Crystal & Symmetry & Method & Result \\
\hline
C$_{24}$H$_{22}$CuN$_4$O$_{10}$S$_2$ & P-1, no. 2 & r2SCAN+rVV10 & occupation n_2p per N atom 3.5; occupied N 2p band centre relative to the VBM -5.88 eV; occupation n_1s per H atom 0.6; occupied H 1s band centre relative to the VBM -6.42 eV; occupation n_3d per Cu atom 9.2; occupied Cu 3d band centre relative to the VBM -2.13 eV \\
K$_2$TlBiF$_6$ & R3, no. 146 & r2SCAN meta-GGA & occupation n_6s per Bi atom 1.8; occupied Bi 6s band centre relative to the VBM -7.71 eV; occupation n_6p per Bi atom 1.0; occupied Bi 6p band centre relative to the VBM -4.13 eV; occupation n_2p per F atom 5.7; occupied F 2p band centre relative to the VBM -2.85 eV \\